DFT results

[r2SCAN with HSE06 band edges] Li5La5Si4N12 in P-4b2, C_N center, site 4g at 0.21 0.71 0: full width at half maximum of the emission band at room temperature for electron capture at charge 0 = 0.50 eV